At the PBE level, FeGe2LaMn (#119) (uniaxial strain ∥ [110]: +1.5%) (remark: doubtful) shows a lattice parameter along the a axis of 4.160 Å, a lattice constant c of 10.55 Å, a D_calc of 7.186 g/cc, a mean distance to the closest neighbouring atom of 2.594 Å, a smallest first-neighbour distance of germanium of 2.434 Å and a distance from germanium to the furthest atom in its first coordination sphere of 2.434 Å.
At the r²SCAN level, AuFe3La2Si4 (#115) (remark: not the ground state) shows a D(E) averaged from about 0.2 eV below to about 0.2 eV above E_F of 0.446 states/eV per atom, a spin polarization around the Fermi energy of -30.91 % and a maximum local spin moment of 2.780 μB.